Mg2CaSbN [No. 123]
functional: DFT-r2SCAN
root-mean-square displacement of nitrogen along the c axis at 298 K: 0.073 Å
r.m.s. amplitude of thermal vibration of N transverse to the c-axis at T = 298 K: 0.081 Å

Sr3Y2UP6 [C2/m]
functional: r²SCAN+rVV10
√⟨u_a²⟩ of U at 298 K: 0.065 Å
u_rms(U) along b at 298 K: 0.065 Å
root-mean-square displacement of uranium along the c axis at 298 K: 0.067 Å
√⟨u_a²⟩ of P at 298 K: 0.083 Å
u_rms(P) along b at 298 K: 0.083 Å
root-mean-square displacement of phosphorus along the c axis at 298 K: 0.082 Å

ordered Hf0.5Zr0.5S2 [No. 12]
functional: r²SCAN+rVV10
√⟨u_a²⟩ of S at 298 K: 0.096 Å
u_rms(S) along b at 298 K: 0.085 Å
root-mean-square displacement of sulfur along the c axis at 298 K: 0.093 Å

Ca2CuZn2As3 [P63/mmc]
functional: DFT-r2SCAN
root-mean-square displacement of calcium along the c axis at 298 K: 0.093 Å
r.m.s. amplitude of thermal vibration of Ca transverse to the c-axis at T = 298 K: 0.097 Å
root-mean-square displacement of copper along the c axis at 298 K: 0.116 Å
r.m.s. amplitude of thermal vibration of Cu transverse to the c-axis at T = 298 K: 0.088 Å
root-mean-square displacement of zinc along the c axis at 298 K: 0.110 Å
r.m.s. amplitude of thermal vibration of Zn transverse to the c-axis at T = 298 K: 0.102 Å

GaZn2SbO6 [No. 146]
functional: DFT-r2SCAN
root-mean-square displacement of zinc along the c axis at 298 K: 0.095 Å
r.m.s. amplitude of thermal vibration of Zn transverse to the c-axis at T = 298 K: 0.070 Å
root-mean-square displacement of gallium along the c axis at 298 K: 0.066 Å
r.m.s. amplitude of thermal vibration of Ga transverse to the c-axis at T = 298 K: 0.061 Å
root-mean-square displacement of antimony along the c axis at 298 K: 0.055 Å
r.m.s. amplitude of thermal vibration of Sb transverse to the c-axis at T = 298 K: 0.052 Å

Sr3AsN [No. 62]
functional: r²SCAN+rVV10
√⟨u_a²⟩ of N at 298 K: 0.092 Å
u_rms(N) along b at 298 K: 0.091 Å
root-mean-square displacement of nitrogen along the c axis at 298 K: 0.094 Å

CoNbGe [No. 62]
functional: DFT-r2SCAN
√⟨u_a²⟩ of Nb at 298 K: 0.058 Å
u_rms(Nb) along b at 298 K: 0.067 Å
root-mean-square displacement of niobium along the c axis at 298 K: 0.062 Å
√⟨u_a²⟩ of Co at 298 K: 0.064 Å
u_rms(Co) along b at 298 K: 0.065 Å
root-mean-square displacement of cobalt along the c axis at 298 K: 0.063 Å

MnSbO4 [No. 65]
functional: r²SCAN+U
√⟨u_a²⟩ of Mn at 298 K: 0.058 Å
u_rms(Mn) along b at 298 K: 0.077 Å
root-mean-square displacement of manganese along the c axis at 298 K: 0.054 Å
√⟨u_a²⟩ of Sb at 298 K: 0.055 Å
u_rms(Sb) along b at 298 K: 0.064 Å
root-mean-square displacement of antimony along the c axis at 298 K: 0.046 Å

alpha-dicobalt diphosphate
functional: r²SCAN+U
√⟨u_a²⟩ of Co at 298 K: 0.074 Å
u_rms(Co) along b at 298 K: 0.071 Å
root-mean-square displacement of cobalt along the c axis at 298 K: 0.088 Å
√⟨u_a²⟩ of P at 298 K: 0.063 Å
u_rms(P) along b at 298 K: 0.066 Å
root-mean-square displacement of phosphorus along the c axis at 298 K: 0.067 Å

AlGaZnTe4 [No. 82]
functional: r²SCAN+rVV10
root-mean-square displacement of zinc along the c axis at 298 K: 0.125 Å
r.m.s. amplitude of thermal vibration of Zn transverse to the c-axis at T = 298 K: 0.122 Å
root-mean-square displacement of gallium along the c axis at 298 K: 0.106 Å
r.m.s. amplitude of thermal vibration of Ga transverse to the c-axis at T = 298 K: 0.118 Å
root-mean-square displacement of aluminum along the c axis at 298 K: 0.110 Å
r.m.s. amplitude of thermal vibration of Al transverse to the c-axis at T = 298 K: 0.108 Å

CaSi2B2O8 [No. 2]
functional: DFT-r2SCAN
√⟨u_a²⟩ of B at 298 K: 0.057 Å
u_rms(B) along b at 298 K: 0.062 Å
root-mean-square displacement of boron along the c axis at 298 K: 0.061 Å
√⟨u_a²⟩ of O at 298 K: 0.060 Å
u_rms(O) along b at 298 K: 0.061 Å
root-mean-square displacement of oxygen along the c axis at 298 K: 0.059 Å

CsHBrCl [No. 46]
functional: r²SCAN+rVV10
√⟨u_a²⟩ of Cs at 298 K: 0.184 Å
u_rms(Cs) along b at 298 K: 0.218 Å
root-mean-square displacement of cesium along the c axis at 298 K: 0.224 Å
√⟨u_a²⟩ of H at 298 K: 0.248 Å
u_rms(H) along b at 298 K: 0.235 Å
root-mean-square displacement of hydrogen along the c axis at 298 K: 0.248 Å

HfCu2TeSeS [No. 12]
functional: DFT-r2SCAN
√⟨u_a²⟩ of S at 298 K: 0.097 Å
u_rms(S) along b at 298 K: 0.092 Å
root-mean-square displacement of sulfur along the c axis at 298 K: 0.104 Å

Ga2ZnTe2Se2 [No. 1]
functional: r²SCAN+rVV10
√⟨u_a²⟩ of Te at 298 K: 0.106 Å
u_rms(Te) along b at 298 K: 0.102 Å
root-mean-square displacement of tellurium along the c axis at 298 K: 0.104 Å
√⟨u_a²⟩ of Se at 298 K: 0.103 Å
u_rms(Se) along b at 298 K: 0.107 Å
root-mean-square displacement of selenium along the c axis at 298 K: 0.100 Å

Gd2Si2O7 [P21/c]
functional: DFT-r2SCAN
√⟨u_a²⟩ of Gd at 298 K: 0.067 Å
u_rms(Gd) along b at 298 K: 0.076 Å
root-mean-square displacement of gadolinium along the c axis at 298 K: 0.069 Å
√⟨u_a²⟩ of Si at 298 K: 0.063 Å
u_rms(Si) along b at 298 K: 0.067 Å
root-mean-square displacement of silicon along the c axis at 298 K: 0.067 Å

D024 Pd3Hf
functional: DFT-r2SCAN
root-mean-square displacement of hafnium along the c axis at 298 K: 0.068 Å
r.m.s. amplitude of thermal vibration of Hf transverse to the c-axis at T = 298 K: 0.065 Å
root-mean-square displacement of palladium along the c axis at 298 K: 0.068 Å
r.m.s. amplitude of thermal vibration of Pd transverse to the c-axis at T = 298 K: 0.066 Å